Calculated properties

## Na8Mo2N4SO3 (P1, triclinic), pressure: 7.5 GPa
DFT-HSE06 results
calculated band gap: 3.73 eV